1. clean Ru(0001), full inhibitor layer of 3-hexyne (bound by hexyne → C6H9* + ½ H2), A = 1.57 nm², θ = 3.2 molecules nm⁻²: r²SCAN+rVV10 largest gap diameter with the least tightly bound molecule missing 1.8 Å, covered area fraction (van der Waals spheres) 0.94, widest opening diameter 0.9 Å, ⟨z_top⟩ of the adsorbed molecules relative to the surface 4.8 Å